Calculated properties

When wurtzite aluminum arsenide(10-10) (10.4 Å thick film) is calculated with SevenNet-0+D3(BJ) (machine-learned potential), the γ_surf is 0.8 J/m².

When a (010)-oriented surface of Zr-Pt-Ni compound Zr2PtNi (P2_1/m, No. 11) (8.4 Å thick film) is calculated with MACE-MPA-0 (machine-learned potential), the γ_surf is 1.7 J/m².

We ran PBE0+D3(BJ)-ATM on a nanosheet of Ga4TeSeS2 (remark: doubtful) and found that its conduction band minimum below the vacuum level is 3.3 eV.

When HZO (HfZrO4) (Pc, No. 7) is calculated with SCAN, the calculated energy band gap is 4.5 eV.

When a neutral N monovacancy in boron nitride (BN) (Fmm2, No. 42) (24-atom simulation cell, N-rich chemical potentials) is calculated with DFT (PBE) (remark: doubtful: it includes the strain energy of another functional's geometry), the formation energy E_f is 7.7 eV.

When the (11-20) surface of MgPbO3 (R3c) (8.1 Å film) is calculated with HSE06 hybrid DFT, the calculated energy band gap is 2.1 eV.

We ran PBE+D3(BJ) on a nanosheet of Ga3Te2Se (Cm, No. 8) (2-layer stack) and found that its average nearest-neighbor distance ⟨d_NN⟩ is 2.522 Å, its vertical distance between the top and bottom atoms is 12.82 Å and its mean interlayer distance is 7.271 Å.

When Se5S4 (P1, No. 1) is calculated with PET-OMAD-S+D3(BJ) (machine-learned potential), the cell volume per atom is 21 Å³ per atom.

When tetragonal yttrium oxyfluoride(100) (3.8 Å thick film) is calculated with r2SCAN meta-GGA, the ionization potential is 5.9 eV.

We ran DFT (PBEsol) on the (10-10) surface of HgZnSe2 (P63mc) (3.6 Å film) and found that its γ_surf is 0.2 J/m².

We ran DFT (PBEsol) on a neutral Mg monovacancy (site 2 of 3) in wadsleyite (magnesium orthosilicate) (28-atom supercell, referenced to the pure elements) and found that its formation energy E_f is 8.9 eV.

When ZrGe2SiO8 (Cmmm, No. 65) is calculated with r2SCAN meta-GGA, the lattice parameter a is 6.203 Å, the cell length b is 6.420 Å, the c is 5.907 Å, the density ρ is 5.542 g cm⁻³, the average nearest-neighbor distance ⟨d_NN⟩ is 1.863 Å and the shortest nearest-neighbor distance is 1.768 Å.

We ran DFT (PBEsol) on titanium palladium silicide (TiPdSi2) (P2_1/m, No. 11) and found that its electronic density of states near the Fermi level (within about 0.2 eV) is 0.334 states/eV per atom.

We ran r2SCAN meta-GGA on the (11-20) surface of GaAlNP (R3m) (3.5 Å film) (remark: doubtful: it includes the strain energy of another functional's geometry) and found that its γ_surf is 0.5 J/m².

When W3GeSi5(010) (Fmm2, No. 42) (20.5 Å thick film) is calculated with optB88-vdW, the work function Φ is 4.6 eV.

When Cd2HgSe2S (P3m1, No. 156) is calculated with PET-OMat-S (machine-learned potential), the Hill-averaged shear modulus G_H is 15.53 GPa, the VRH-averaged elastic modulus E is 41.83 GPa, the c11 is 71.06 GPa, the c12 is 34.66 GPa, the c13 is 30.47 GPa and the c33 is 75.66 GPa.

We ran DFT (PBE) on scandium indium gallium nitride (Sc3In2GaN6) (C2/m, No. 12) (remark: doubtful) and found that its hole eff. mass (directional harmonic avg.) is 0.423 m₀.

When Ta2V2CN3 (Fmm2, No. 42) is calculated with DFT (PBE), the E_f is -0.9 eV per atom.

We ran LDA (VWN) on the (001) surface of WMo2 (Fmmm) (20.0 Å film) (remark: doubtful: it includes the strain energy of another functional's geometry) and found that its γ_surf is 3.3 J/m².

When W2GeSi (P-6m2, No. 187) is calculated with r2SCAN meta-GGA, the electronic density of states near the Fermi level (within about 0.2 eV) is 0.302 states/eV per atom and the mean carrier speed at the Fermi energy is 4.799 10⁵ m/s.

When Zn substituting for Ga in GaAlSb2 (R3m) (1 in 7) is calculated with DFT (PBE), the calculated maximum gap around the Fermi energy is 0.669 eV and the calculated E_LUMO − E_HOMO is 0.000 eV.

When a P atom occupying a Si lattice site (site 4 of 6) in tin silicide (Sn2Si3) (R3m, No. 160) (16.7% P doping) is calculated with DFT (PBEsol), the electronic density of states near the Fermi level (within about 0.4 eV) is 0.343 states/eV per atom.

We ran SevenNet-l3i5 (machine-learned potential) on the (11-20) surface of wurtzite GaSb (P63mc) (8.6 Å film) and found that its γ_surf is 0.4 J/m².

We ran DFT (PBE) on the (110) surface of rutile TiO2 (P42/mnm) (9.7 Å film) (remark: doubtful: it includes the strain energy of another functional's geometry) and found that its γ_surf is 0.7 J/m². Measurements on TiO2 (rutile, P42/mnm) find a mean surface energy of 2.2 J/m² (calorimetry).

When magnesium zinc cadmium selenide (MgZnCd8Se10) (Pm, No. 6) is calculated with DFT (PBE), the average electron effective mass is 0.07 m₀.

When a (110)-oriented surface of Pt-Ni compound PtNi3 (P4/mmm, No. 123) (7.4 Å thick film) is calculated with DFT (PBEsol), the work function Φ is 5.2 eV.

When 6H-zinc(II) sulfide(10-10) (P6_3mc, No. 186) (4.4 Å thick film) is calculated with DFT (PBEsol), the ionization potential is 4.9 eV. In experiments on ZnS (phase not stated), the ionisation energy is 7.5 eV (photothreshold).

When a neutral B interstitial in Ga2BP3 (Cc) (36-atom cell) is calculated with DFT-LDA, the largest displacement magnitude among host-lattice atoms is 0.687 Å.

When a (11-20)-oriented surface of copper chromium disulfide (CuCrS2) (R3m, No. 160) (5.2 Å thick film) is calculated with r2SCAN meta-GGA, the work function Φ is 5.2 eV.

We ran PET-MAD-S 1.6 (machine-learned potential) on a nanosheet of bismuth tantalum selenide (BiTaSe4) (Cm, No. 8) (1 layer thick) (remark: doubtful: it includes the strain energy of another functional's geometry) and found that its E_f is -0.5 eV per atom.

When gallium aluminum sulfide (GaAlS3) (C2/m, No. 12) is calculated with PET-MAD-S 1.6 (machine-learned potential), the cell volume per atom is 19 Å³ per atom.

We ran PBE+D3(BJ) on Be5CdO6 (Cm) and found that its cell volume per atom is 8 Å³ per atom.